First-principles data

Within DFT (r2SCAN), the zincblende zinc(II) selenide(110) surface (6.0 Å slab) is found to have a nearest-neighbor distance averaged over all atoms of 2.402 Å, an extent of the slab's atomic coordinates along the surface normal of 4.293 Å and a separation of the closest pair of atoms of 2.382 Å.

Within DFT-PBE, trigonal ordered HfTa0.5Nb0.5N2 in P3m1, No. 156 is found to have a length of lattice vector a of 3.061 Å and a unit-cell edge length c of 11.03 Å.

Within PW91, LiAgBa2F6 in Fm-3m is found to have an electron effective mass m* of 0.51 m0.

Within DFT-PBE, the trigonal ordered Mg0.5Cd0.5S(11-20) surface in P3m1, No. 156 (4.1 Å slab) is found to have an ionization potential of 6.44 eV.

orthorhombic ordered Hf0.2Ti0.8N in Immm, No. 71 was studied in DFT-PBEsol, where its electronic density of states near the Fermi level (within about 0.4 eV) equals 0.401 states/eV per atom.

Within revPBE, orthorhombic MnCs2H3F3 in Fmm2, No. 42 (remark: doubtful: it includes the strain energy of another functional's geometry) is found to have a ΔH_mix relative to Cs2MnF6 (Fm-3m) and Cs2MnH6 (Fm-3m) of -19.38 meV per atom.

A two-dimensional crystal of ZnSiCl6 was studied in DFT-PBEsol, where its EA equals 3.63 eV.

Within DFT-PBE, the (100) surface of HfTiGeSi3 in C2 (4.3 Å film) is found to have an electronic density of states near the Fermi level (within about 0.2 eV) of 0.585 states/eV per atom.